Computed values

Task: estimate the HSE06 + SOC result for electron transport in cubic Zn4B6O12S (space group I-43m).
Answer: S at carrier concentration 1e+18 cm⁻³ and T = 900 K -552 μV K⁻¹, S at carrier concentration 1e+19 cm⁻³ and T = 900 K -355 μV K⁻¹ and S at carrier concentration 1e+20 cm⁻³ and T = 900 K -171 μV K⁻¹

Q: What does r2SCAN + SOC give for electron transport in monoclinic BaPd(PO4)2 (space group C2/m) (remark: The undoped crystal's own electrons and holes change the coefficient by 10 μV/K or more up to 10¹⁸ per cm³ at 900 K, and the second set's often at heavier doping and lower temperature too. Those values hang on the gap, and on giving electrons and holes the same relaxation time. r2SCAN usually makes a gap too narrow. HSE06 gives these bands a gap of 2.62 eV)?
A: The S at carrier concentration 1e+18 cm⁻³ and T = 900 K is -698 μV K⁻¹, the S at carrier concentration 1e+19 cm⁻³ and T = 900 K is -585 μV K⁻¹, the S at carrier concentration 1e+20 cm⁻³ and T = 900 K is -388 μV K⁻¹ and the S at carrier concentration 1e+21 cm⁻³ and T = 900 K is -189 μV K⁻¹.